crystal, symmetry, case, functional, remark, result
fragmentation of surface-bound Al(C2H5)3 into Al(C2H5)2 and C2H5 adsorbates on Al-terminated Al3Ti(110) after preadsorption of 17.9 × 10¹⁴ Ti atoms/cm², -, cell cross-section 1.4 nm^2, rev-vdW-DF2, "this method missed its lab check on clean surfaces' barriers; the program warned about an electronic state; an adsorbed state may be short-lived; it may split as it lands; no saddle, and the path may rise further", energy of the highest point on the proposed path relative to the adsorbed reactant 0.03 eV
Ti, P63/mmc, "free-standing 0.47 nm diameter [2-1-10] nanowire, 3 atoms per repeat, 300 K, current along the wire", r²SCAN, "not checked against measurements; magnetic here, unlike the bulk, perhaps spuriously; another spin state competes", ballistic conductance for a Fermi level shift of -0.2 eV 3.49 G₀; ballistic conductance for a Fermi level shift of -0.1 eV 3.04 G₀; ballistic conductance for a Fermi level shift of +0.1 eV 3.00 G₀; ballistic conductance for a Fermi level shift of +0.2 eV 3.15 G₀